We ran DFT (PBE) on HgPSe2 [R-3m] (at 1 GPa) and found that its cell volume per atom is 22.0 Å3/atom.